formula; space group; system; method; remark; top optical phonon [cm⁻¹]
W5Ag3; Cmm2; -; PET-OMat-S (machine-learned potential); without LO-TO splitting; 201
ReAg3Sc3Se8; R-3m; -; PET-OMat-S (machine-learned potential); without LO-TO splitting; 263
Ni3Fe2V; P4/mmm; -; MACE-MPA-0 (machine-learned potential); without LO-TO splitting; 281
WMn2Ge; P4/mmm; -; GGA-PBEsol; without LO-TO splitting; 315
SrY2H8; P4/mmm; -; GGA-PBEsol; without LO-TO splitting; 1310
FeWCl7; P1; -; PET-OMat-S+D3(BJ) (machine-learned potential); without LO-TO splitting; 408
ZnNi3O7; R-3; -; PET-MAD-S 1.6 (machine-learned potential); without LO-TO splitting; 692
ZrTaSe2; P63/mmc; -; SevenNet-l3i5 (machine-learned potential); without LO-TO splitting; 274
ordered Hg0.4Zn0.6Se0.8Te0.2; R3m; -; SevenNet-l3i5 (machine-learned potential); without LO-TO splitting; 200
Rh6CrY; P4/mmm; -; PET-OMat-S (machine-learned potential); without LO-TO splitting; 226
C12H10Cl2ZnN2O4; P-1; -; SevenNet-l3i5+D3(BJ) (machine-learned potential); without LO-TO splitting; 3200
CoLi7; Fm-3m; -; GGA-PBEsol; "not the ground state; without LO-TO splitting"; 446
In2B3P4Sb; Cm; -; PET-MAD-S 1.6 (machine-learned potential); without LO-TO splitting; 700
SnZnCdSe4; I-4; -; PET-OMat-S (machine-learned potential); without LO-TO splitting; 227
ordered Ga0.2In0.8As0.2Sb0.8; Cm; -; MACE-MPA-0 (machine-learned potential); without LO-TO splitting; 200
Ga3Na4Ge; Pmm2; -; SevenNet-0 (machine-learned potential); without LO-TO splitting; 216
CuBaTe2; P4/nmm; -; GGA-PBEsol; without LO-TO splitting; 197
ordered GaP0.875Sb0.125; I-42m; -; PET-OMat-S (machine-learned potential); without LO-TO splitting; 358
C12H4Br4O2; P21/c; pressurized to 2 GPa; rVV10; without LO-TO splitting; 3146
PtNiCo8; P3m1; -; EAM (force field); without LO-TO splitting; 317
TiRu4In; F-43m; -; PET-OMat-S (machine-learned potential); without LO-TO splitting; 322
ZnMnMg; P4/nmm; -; GGA-PBEsol; without LO-TO splitting; 323
SnGe5Se5Te; P2/m; -; MACE-MPA-0 (machine-learned potential); without LO-TO splitting; 183
Zn2YO6; P-31m; -; PET-OMat-S (machine-learned potential); "doubtful: it relaxed to a cell whose proportions differ from the given one's by over 8%; without LO-TO splitting"; 543